Simulation summary

- inward hopping of H at the Ru (10-11) facet, 10.6 H atoms per nm² adsorbed (7 per cell), weakest-bound atom only, from the most stable surface site to the most stable site no deeper than 2.15 Å, remaining H left on the surface, over-the-barrier only: rev-vdW-DF2 + harmonic transition-state theory (remark: not checked against measurements; the saddle leads to a state with another adatom moved) decadic logarithm of the 200 °C rate coefficient in s⁻¹ -1.4, decadic logarithm of the 300 °C rate coefficient in s⁻¹ 1.1, decadic logarithm of the 400 °C rate coefficient in s⁻¹ 2.9